crystal  symmetry  system  functional  density of states within about 0.2 eV of the Fermi level [states/eV per atom]
Sc2CuGe2  C2/m  (010) surface, 6.0 Å film  vdW-DF3-opt1  0.722